First-principles data

CaCuO2Br (space group P2221); r2SCANh; calculated smallest direct gap 0.83 eV; crystal density 3.68 g/cm^3; signed distance to the hull of all other phases (positive above) 90 meV/atom